First-principles data

With r²SCAN, we obtain for cubic Ga₄Ni₈V₃Zr (space group Pm3̄m) a ρ of 8.323 g/cc, an average nearest-neighbor distance of 2.469 Å, an a-axis lattice constant of 5.829 Å, a mean separation ⟨d⟩ between vanadium and its 8 closest neighbors of 2.489 Å and a mean separation ⟨d⟩ between zirconium and its 8 closest neighbors of 2.635 Å.